Computed values

- Mg4TiN4 (Cmcm), temperature: 900, bands: hse06, carriers: holes, doping: 19: derived from AMSET without the carriers' screening of phonons (r2SCAN's bands fitted to HSE06's, with spin-orbit coupling), and from the phonons' Boltzmann equation (r2SCAN) ZT_max (p-type, T = 900 K, κph scaled from 300 K) 0.129
- BaCaSn (Pnma): derived from AMSET without the carriers' screening of phonons (r2SCAN's bands fitted to HSE06's, with spin-orbit coupling), and from the phonons' Boltzmann equation (r2SCAN+rVV10) ZT_max (p-type, T = 900 K, κph scaled from 300 K) 0.708